Computed values

Compound, Space group, Method, G [GPa], Young's modulus [GPa], Poisson's coefficient ν, ρ [g/cm3], Inverse volume compressibility [GPa], Universal anisotropy index A^U
Mo2RuV3, No. 65, DFT (r2SCAN), 103, 272, 0.32, 8.84, 251, 0.51
FeNi4Pd, No. 12, DFT (r2SCAN), 90.9, 237, 0.31, 9.52, 204, 0.94
BeCd3S4, No. 215, DFT (r2SCAN), 24.2, 64.9, 0.34, 4.45, 67.9, 0.74
FeGaNi6, No. 123, DFT (r2SCAN), 99.8, 258, 0.29, 9.04, 206, 0.96
AgSnSbS4, Imma, DFT (r2SCAN), 17.3, 47.5, 0.37, 4.72, 61.3, 0.93
ErNiSi2, No. 63, DFT (r2SCAN), 72.2, 184, 0.27, 7.43, 135, 0.30
Cs3PSe4, No. 62, r2SCAN+rVV10, 6.0, 16.1, 0.34, 4.23, 16.7, 0.13
AsS2, No. 4, r2SCAN+rVV10, 12.3, 30.0, 0.22, 3.39, 17.7, 1.2
MoO12Se3Y2, No. 2, DFT (r2SCAN), 41.9, 108, 0.28, 4.92, 80.8, 1.1
AlHfY, No. 129, DFT (r2SCAN), 35.6, 91.7, 0.29, 6.63, 71.4, 0.81
Al3Co2Mg, No. 123, DFT (r2SCAN), 61.6, 155, 0.26, 4.49, 103, 1.6
La4Y5, No. 139, DFT (r2SCAN), 20.6, 50.4, 0.22, 5.16, 30.2, 1.4